First-principles data

Within r2SCAN meta-GGA, Mg2As2O7·2H2O (P21/c) is found to have a shear modulus of 37.6 GPa, a Young's modulus of 93.4 GPa, a Poisson ratio of 0.24, a density of 3.30 g/cm³, a hydrostatic bulk modulus of 58.1 GPa and a universal anisotropy index of 0.38. As measured, MgHAsO4(H2O)0.5 (alloy, monoclinic) has a density of 3.155 g/cm³ (288 K, synthetic, specific gravity).

Ti2MnNiPd2Al2 (No. 115) was studied in r2SCAN meta-GGA, where its shear modulus equals 78.8 GPa, its Young's modulus equals 206 GPa, its Poisson ratio equals 0.31, its density equals 7.22 g/cm³, its hydrostatic bulk modulus equals 181 GPa and its universal anisotropy index equals 0.50.

Within r2SCAN meta-GGA, ErIr2Si2 (No. 139) is found to have a shear modulus of 114 GPa, a Young's modulus of 287 GPa, a Poisson ratio of 0.25, a density of 12.5 g/cm³, a hydrostatic bulk modulus of 194 GPa and a universal anisotropy index of 0.16.

Cs2Hg3I8 (Cm) was studied in r²SCAN+rVV10, where its shear modulus equals 4.6 GPa, its Young's modulus equals 12.0 GPa, its Poisson ratio equals 0.30, its density equals 5.39 g/cm³, its hydrostatic bulk modulus equals 9.9 GPa and its universal anisotropy index equals 1.7. When Cs2Hg3I8 (Cm) is measured, the density is 5.14 g/cm³ (single crystal).